DFT results

We ran r2SCAN+rVV10 on the ligand transfer F* + Si(CH3)4 → CH3* + SiF(CH3)3, which hands CH3 to a top Sn atom (originally bonded to 5 O and 1 F) on fluorinated rutile SnO2(110), with 9.3 F per nm² (1.29 nm² cell) (remark: not checked against measurements; sensitive to the slab's thickness) and found that its energy of adsorption before the reaction step (negative if bound) is -0.51 eV, its energy of the adsorbed products relative to the separated reactants, before desorption is -0.78 eV and its reaction energy with the surface in its lowest-energy configuration found, separated reactants to separated products is -1.14 eV. We ran RPBE//rev-vdW-DF2 on the dissociation of adsorbed CH2OH into adsorbed CHOH and H on Rh(100) and found that its activation energy from the adsorbed reactant is 0.25 eV.